First-principles data

[HSE] β-Ga2O3 in C2/m, No. 12, Fe_Ga-Zn_Ga pair, charge-state-specific ground-state geometry (remark: not checked against measurements): transition level ε(−1/0) measured from the VBM = 1.29 eV, pressure coefficient of the energy separation from the VBM up to the (0/-1) level = 21 meV/GPa, rate of change with pressure of EC − ET for the (0/-1) level = 26 meV/GPa
[r2SCAN on HSE06 geometries] alpha-quartz GeO2 in P3_121, No. 152, N_O-N_O pair, charge +1, spin 1/2, about C1 symmetry, nucleus: Ge with 3 O at 1.71 to 1.74 Å and 1 N at 1.92 Å, 2.72 Å from the atom with the most spin: germanium-73 quadrupole coupling constant (QCC) = -34.6 MHz, Voronoi spin population of the atom = 0.001 electrons
[DD-r2SCAN + one-dimensional multiphonon theory with HSE06 coupling] rutile SnO2, Ru_Sn, M_tot = 3 μ_B at q = +1, M_tot = 2 μ_B at q = 0 (remark: other routes probably dominate; such values missed their lab check badly, and real capture can be far faster): direct NMP electron capture cross section, 300 K, charge state +1 = 8.9e-21 cm²
[HSE] ferroelectric orthorhombic HfO2, N_O-H_i pair, charge +1, spin 1/2, on the O site with 3 Hf at a mean 2.10 Å, about C1 symmetry, nucleus: Hf with 6 O at 2.02 to 2.21 Å and 1 N at 2.49 Å, 2.49 Å from the atom with the most spin (remark: this charge is never the stable one; the electron may be partly the host's own; the isotropic part lacks core polarization): isotropic hyperfine coupling constant of ¹⁷⁷Hf = 10.4 MHz, ¹⁷⁷Hf dipolar HFC A_dip (A∥ = A_iso + 2A_dip) = 7.50 MHz
[HSE06 on r2SCAN geometries] a-InGaO (In:Ga = 2:1), O atom (bonded to 3 In; 2.99 Å from the defect) at an O vacancy holding one H (charge -1; as H on metal; the missing O was bonded to 2 In and 1 Ga; nearest metals In at 1.9 Å, In at 2.0 Å, Ga at 2.8 Å, In at 3.4 Å and In at 3.4 Å) (remark: such values missed their lab check; a learned potential made the glass; it may ionize in a larger cell; metals trap two of the electrons, and in HSE06 such forms are almost never as stable as charge +1; includes a lasting rearrangement of the glass): ¹⁷O quadrupole coupling constant (C_Q) = 2.26 MHz
[PBEsol on HSE06 geometries] alpha-Al2O3 in R-3c, Y on Al's site next to Zr on Al's site, charge 0, spin 1/2, about C3 symmetry, nucleus: Al with 6 O at 1.82 to 1.99 Å, 2.91 Å from the atom with the most spin, mean of 3 alike (remark: the isotropic part lacks core polarization): ²⁷Al Fermi contact coupling A_iso = 7.68 MHz, ²⁷Al dipolar hyperfine coupling b (A∥ = a_iso + 2b) = 0.46 MHz
[r²SCAN] amorphous Ga-Zn oxide (Ga:Zn = 5:1), Ga atom (bonded to 5 O at 1.87 to 1.97 Å), defect-free, quenched sample 3 (remark: such values missed their lab check; a learned potential made the glass; the sign means little, as η is near 1): C_Q (e²qQ/h) of ⁷¹Ga = 8.4 MHz, asymmetry parameter η of the electric field gradient tensor = 0.98
[HSE] Si₂Ge≡Si• defect at a HfO2/SiO2 dielectric on Si0.75Ge0.25(001) pseudomorphic to Si, 0.4 Å into the Si0.75Ge0.25 from interface 1, the upper (001) face of Si0.75Ge0.25 against SiO2, total charge 0, reaction: Si• + HF → Si-F + H (remark: one path at one site in one model; not checked against measurements): ΔE of reaction, isolated reactants to isolated products = 0.26 eV
[binary-encounter-Bethe (BEB) theory on G0W0 levels//ωB97X-D3(BJ)] gaseous SiMe3(tBu), name: (tert-butyl)trimethylsilane (remark: not checked against measurements): peak position of the electron-impact ionization cross section = 70 eV
[HISS] an O vacancy with added F near the interface of amorphous HfO2 on amorphous Al2O3, 0.9 Å into the amorphous Al2O3 from interface 1 (remark: one site in one model; not checked against measurements): binding energy with respect to atomic F (positive = exothermic binding), q = +1 → +1 = 7.61 eV, fluorine binding energy (positive when bound, relative to the free atom) for EF at the bottom of the conduction band of amorphous HfO2 = 5.30 eV
[rev-vdW-DF2] Al(N(CH3)2)F2 adsorbed on Al-terminated D0₂₃-ZrAl3(110): change in zero-point energy upon adsorption = 0.02 eV, net QTAIM charge on the adsorbate = -1.08 e, work function shift on adsorption at 1 adsorbate per 1.47 nm² = 0.04 eV, ω_max of the adsorbate (harmonic) = 2996 cm-1
[RPBE] diffusion of the pair of substitutional W and a vacancy on Ti sites along the (011) twin boundary in C54 TiSi2, with a the shortest axis and c the longest (remark: not checked against measurements): defect formation energy at the boundary minus that of the same defect in bulk TiSi2 = -0.31 eV
[r2SCAN+rVV10] substrate-free ZrO2 film with a thickness of 6 cation layers, cut parallel to the (100) plane of the polar Pca21 crystal, polar axis c, 1×2 cell, bare, doped with 1 Y for Zr and 1 interstitial H per 51 Å² cell, dopants in the middle layers (remark: not checked against measurements; the doped film is only metastable): site-averaged yttrium effective coordination number = 6.7, mean Y–ligand bond length = 2.270 Å, mean Bader charge qB of yttrium = 2.25 e, shortest d(Y–H) = 2.78 Å, avg. bond-vector change (far from dopants) = 0.04 Å
[r²SCAN] amorphous In-Ga-Zn oxide (In:Ga:Zn = 3:1:2), O atom (bonded to 3 In and 1 Zn; 2.95 Å from the defect) at an O vacancy (charge +2; the missing O was bonded to 4 In; nearest metals In at 2.3 Å, In at 2.4 Å, In at 2.5 Å, In at 2.6 Å and Ga at 3.5 Å) (remark: such values missed their lab check; a learned potential made the glass): ¹⁷O quadrupole coupling constant (C_Q) = 2.77 MHz, asymmetry parameter η of the electric field gradient tensor = 0.69
[HSE06-D3(BJ)//r2SCAN+rVV10] Ge(111) surface with each topmost Ge atom bonded to one H atom, etch step (*Ge)3GeH + N2O(g) → (*Ge)2GeH-O-*Ge + N2(g) (N2O inserting O into the Ge-Ge back bond), supercell cross-section 1.25 nm² (remark: r2SCAN+rVV10 missed its lab check on barriers; a lower path may exist): energy barrier from the adsorbed reactants to the transition state = 2.48 eV, transition-state energy relative to the separated reactants = 2.32 eV, Ea,rev (from adsorbed products) = 4.55 eV, effective barrier (largest energy rise from an earlier to a later state along the pathway, including desorption) = 2.48 eV
[HSE06//r2SCAN+rVV10] initially bare GaN(10-10), after replacing 1.0 N per nm² by 3 Br each, 0.99 nm² cell: valence band maximum of the slab's upper half relative to vacuum = -7.40 eV, lowest empty level of the top half of the slab, measured from vacuum = -3.78 eV
[r2SCAN with HSE06 band edges + a polaron self-interaction correction] Ga3AlP4 in P-43m, No. 215, Na_Ga, atomically ordered alloy (remark: may be too deep; a charge may not be stable): transition level ε(−2/−1) measured from the VBM = 0.87 eV, transition level ε(−2/−1) measured down from the CBM = 1.42 eV
[r2SCAN on r2SCAN+rVV10 geometries] (2×2)-O/Ru(0001) (0.25 ML, hcp hollow), surface Ru atom (bonded to H and 9 Ru, and to C and Mo of the adsorbate; 1.1 Å below the adsorbate-free surface's top heavy atom) beside intact adsorbed Mo(C6H6)2, adsorbate coverage of 0.99 per nm² (remark: partly dissociated, with a bond stretched by over 18%; at best metastable, as a reacted form is lower; a bond of the surface opens): Q_Bader of Ru (ground state) = 0.03 e, final-state partial charge on Ru from Bader analysis, including the charge of the core hole = -0.24 e
[r2SCAN+rVV10//rev-vdW-DF2] reaction AlCpCl* → AlCl* + (Cp)* on Al-terminated NiAl(100) (remark: this method puts whole depositions too far uphill; an adsorbate's ring lies on the surface, and has nearly left its metal): ΔE of reaction with adsorbates at infinite separation = -0.84 eV
[r2SCAN-D4/SMD//B3LYP-D4] aqueous cleavage of the Si-O bond of Si(OSiH3)2(O⁻)-OSiH3 (a cluster model of SiO2 in an alkali) by OH⁻, extra explicit waters: 3, etchant: 1 M, mechanism: associative (remark: this method missed its lab check; continuum solvation is poor at so high a charge): Gibbs free energy of the reactant complex relative to the separated reactants at 25 °C = 20.2 kJ mol⁻¹, free energy of TS1 (Si–O formation with H transfer) relative to the isolated reactants at 25 °C = 70.9 kJ mol⁻¹, Gibbs free energy of the intermediate (adduct) relative to the separated reactants at 25 °C = 29.5 kJ mol⁻¹, ΔG of TS2 vs. separated reactants (Si–O cleavage, 25 °C) = 39.9 kJ mol⁻¹, product-complex free energy at 25 °C, referenced to the free reactants = -19.3 kJ mol⁻¹
[r2SCAN + T-matrix and Boltzmann transport] Si, Al_i, q = +2, S = 1/2, n_def = 1 × 10²⁰ cm⁻³, no scattering by free electrons or holes (remark: this method missed its lab check on dopants that give free carriers; leaves out scattering by the defect's spin or reorientation): average inverse relaxation time for phonon-defect scattering at 1 THz = 0.034 ns⁻¹, average inverse relaxation time for phonon-defect scattering at 1.5 THz = 0.21 ns⁻¹, average inverse relaxation time for phonon-defect scattering at 2 THz = 0.91 ns⁻¹, average inverse relaxation time for phonon-defect scattering at 3 THz = 18 ns⁻¹, average inverse relaxation time for phonon-defect scattering at 4 THz = 76 ns⁻¹, average inverse relaxation time for phonon-defect scattering at 6 THz = 62 ns⁻¹
[r2SCAN with HSE06 band edges] LiNbO3-type LiTaO3, Er_Ta, under the most favourable growth conditions for the dopant, Δμ_Er = -8.34 eV and Δμ_Ta = -8.51 eV relative to the elemental phases (remark: the guest's 4f shell is frozen; not checked against measurements): formation energy E_f of the defect with charge +2 for a Fermi level at the top of the valence band = 2.15 eV, formation energy E_f of the defect with charge -2 for a Fermi level at the top of the valence band = 6.89 eV, formation energy for EF in the middle of the band gap = 1.45 eV
[PBE0-D3(BJ)/SMD//B3LYP-D4] aqueous cleavage of the Si-O bond of SiF-O at a corner of the prism Si6O9, on the edge between its two triangles, whose other corners bear H (a cluster model of SiO2) by HF2⁻, extra explicit waters: 3, etchant: 1 M, mechanism: associative (remark: this method missed its lab check): Gibbs free energy of the reactant complex relative to the separated reactants at 25 °C = 34.1 kJ mol⁻¹, ΔG‡(TS1) vs. separated reactants (Si–F formation, 25 °C) = 45.6 kJ mol⁻¹, Gibbs energy change from the separated reactants to the first intermediate (adduct) at 25 °C = 13.9 kJ mol⁻¹, free energy of the second transition state (Si–F bond formation and hydrogen transfer) with respect to the isolated reactants at 25 °C = 32.9 kJ mol⁻¹, ΔG(IM2) relative to isolated reactants (adduct, T = 25 °C) = 24.2 kJ mol⁻¹, relative free energy ΔG of the adduct INT3 at 25 °C with the separated reactants as reference = 14.0 kJ mol⁻¹
[GGA-PBEsol] hydroxylated α-cristobalite SiO2(101) (single silanols, 4.9 OH/nm²), band of the Si-O stretch of O bonded to Ge and Si (mixed with the Ge-O stretch of O bonded to Ge and Si; one mode per cell) at the reacting site after the step Ge-O-H* + Hf(NMe2)4 → Ge-O-Hf(NMe2)3* + HNMe2 (earlier: GeCl4 binds at O-H and loses Cl as HCl, then H2O replaces the grafted group's Cl with OH, releasing HCl (three times)), supercell cross-section 1.6 nm² (remark: the product may have lower forms): mean bond distance of the stretching bonds = 1.609 Å